{"formula": "vapor-phase Sc(NH2)2 splitting into neutral Sc(NH2) and NH2 fragments", "xc": "CCSD(T)//ωB97X-D3(BJ)", "remark": "not checked against measurements; spin-contaminated", "energy required to break the bond at T = 0 K [eV]": 3.85}
{"formula": "monoclinic hafnium(IV) oxide", "sg": "P21/c, No. 14", "case": "arsenic at the hafnium position, total magnetic moment 1 μB for q = 0 and 0 μB for q = -1", "xc": "DD-r2SCAN", "remark": "one charge is never the lowest (negative U); the host also self-traps holes; such values missed their lab check", "emission FWHM at 0 K for hole capture in charge state -1 [eV]": 0.49}
{"formula": "Si-doped polar orthorhombic HfO2 (Pca2₁) with Si on 6.25% of cation sites", "case": "biaxially strained (0%) (001) film, single Hf30Si2O64 SQS, coherent polarization reversal by exchange of the polar and nonpolar spacer layers", "xc": "HSE06 on r2SCAN+rVV10 geometries", "theoretical energy gap (at the transition state) [eV]": 6.23}
{"formula": "reaction Ru(CH2CHCHCH2)(PhEt)* → Ru(PhEt)* + CH2CHCHCH2* on Ru(0001) precovered with 7.5 NH per nm²", "case": "1.59 nm² cell, PhEt: ethylbenzene", "xc": "harmonic transition-state theory on optB88-vdW//rev-vdW-DF2", "remark": "the same calculation in rev-vdW-DF2 missed its lab check on clean surfaces' barriers; a lower path may have been missed; only an estimate, as no saddle converged; may be too fast, as any rise to the separated fragments isn't counted", "base-10 logarithm of the forward reaction rate constant in s⁻¹ at 200 °C": 1.8, "base-10 logarithm of the forward reaction rate constant in s⁻¹ at 300 °C": 4.3, "base-10 logarithm of the forward reaction rate constant in s⁻¹ at 400 °C": 6.1, "log₁₀ of the reaction probability per gas-surface collision at 300 °C, without blocking by the layer": -5.9}
{"formula": "amorphous In-Ga-Zn oxide (In:Ga:Zn = 5:1:6)", "case": "O atom (bonded to 1 In, 1 Ga and 1 Zn; 2.93 Å from the defect) at interstitial H (charge -1; as H on metal; nearest metals Zn at 1.6 Å, Zn at 1.7 Å, In at 2.7 Å, In at 3.4 Å and Ga at 3.6 Å)", "xc": "r²SCAN", "remark": "such values missed their lab check; a learned potential made the glass; usually not the lowest form at this charge; includes a lasting rearrangement of the glass", "oxygen-17 quadrupolar coupling C_Q [MHz]": 4.40, "EFG asymmetry parameter η": 0.40}
{"formula": "hexagonal Al0.67Sc0.33N (layered, basal planes fixed flat) with site occupancies of 4.17% Mg (cation) and 4.17% O (anion)", "case": "relaxed lattice parameters and positions (zero stress), one Al30Sc16Mg2N46O2 SQS, no configurational averaging", "xc": "r2SCAN+rVV10", "mean net Bader charge of Al [e]": 2.51, "mean net Bader charge of Sc [e]": 1.88, "mean net Bader charge of Mg [e]": 1.71, "mean net Bader charge of N [e]": -2.30, "mean net Bader charge of O [e]": -1.61}
{"formula": "V2H", "sg": "C2/m", "case": "r2SCAN structure, axes b < a < c", "xc": "r2SCAN + Boltzmann transport with a constant mean free path", "remark": "not checked against measurements; the lattice has imaginary phonons at 295 K in one or more functionals", "transverse ordinary magnetoresistance Δρ/ρ0 (three-axis mean, B × mean free path = 100 T·nm) [%]": 0.60, "transverse ordinary magnetoresistance Δρ/ρ0 (three-axis mean, B × mean free path = 1000 T·nm) [%]": 19, "ordinary (orbital) longitudinal magnetoresistance averaged over three axes at a field–mean-free-path product of 100 T nm [%]": 0.32, "ordinary (orbital) longitudinal magnetoresistance averaged over three axes at a field–mean-free-path product of 1000 T nm [%]": 11}
{"formula": "SiHBr* on the Si-terminated hexagonal MoSi2(10-11) surface", "xc": "rev-vdW-DF2", "shortest bond from adsorbate Si to surface Si [Å]": 2.41, "shortest interfacial Si–Mo bond, adsorbate Si to surface Mo [Å]": 2.50, "r(Si–H) within the adsorbate [Å]": 1.50, "r(Si–Br) within the adsorbate [Å]": 2.28}
{"formula": "cleavage of the Si-N bond in Si(OH)3-NH2 (Si3N4 cluster model) by aqueous F⁻ in the presence of NH4⁺", "case": "associative route in 1 M pre-associated etchant with 3 extra explicit solvent waters", "xc": "ωB97M-V/SMD//B3LYP-D4", "remark": "this method missed its lab check; the change with temperature is unreliable; ωB97M-V's Si-N barriers are far below those from measured etch rates", "Δ‡G at 80 °C (greatest increase from the reactants or any preceding local minimum) [kJ mol⁻¹]": 51.7, "log10 of the Eyring rate constant per bond (s⁻¹) at 80 °C and 1 M preassociated etchant": 5.2}
{"formula": "β-ZrF4(-111) surface", "case": "reaction Zr* + 4 F* + CH3OH(g) → Zr vacancy + ZrF3(OCH3)(g) + HF(g) at a top Zr atom (originally bonded to 6 F), surface unit cell of 1.80 nm²", "xc": "RPBE//r2SCAN+rVV10", "remark": "r2SCAN+rVV10 missed its lab check on which materials etch", "overall reaction energy, normalised to the number of atoms removed [eV]": 0.94}
{"formula": "am-SiO2 with a surface concentration of 4.1 Si-CH3 moieties per nm²", "case": "C atom (in C3H6O2; bonded to 2 H and 2 C) of reacted EtCOOH (turned into C4H9O2 (with CH3 from the slab, on Si)), θ = 0.69 nm⁻²", "xc": "r2SCAN ΔSCF on r2SCAN+rVV10 geometries", "remark": "its lab check passed, but had no case like this; one small patch, and a learned potential made the glass; other products may be lower", "C 1s XPS binding energy referred to the vacuum level of the surface before adsorption and calibrated to a single measured peak [eV]": 289.96}
{"formula": "splitting of surface-bound C2H4 into 2 surface-bound CH2 fragments on silicon-terminated CoSi2(111)", "xc": "r2SCAN+rVV10//rev-vdW-DF2", "remark": "not checked against measurements", "ΔE_rxn (species adsorbed separately) [eV]": -0.01}